Calculated properties

crystal; symmetry; case; theory; remark; result
ZnSnAsP; Cc, No. 9; -; DFT (r2SCAN); -; V/N 23.9 Å3/atom
YInSc₂N₄; Pmm2, No. 25; -; DFT (PBE); -; V/N 12.7 Å3/atom
ordered LiZnP₀.₅As₀.₅(112̄0) slab; R3m, No. 160; 4.1 Å thin film; hybrid DFT (HSE06); -; electron affinity (EA) 2.32 eV
NbSnS₃Se; P3m1, No. 156; neutral native Nb interstitial, 24-site supercell, all Δμ = 0 relative to the elemental phases; r2SCAN+rVV10; doubtful: it includes the strain energy of another functional's geometry; E_form 0.09 eV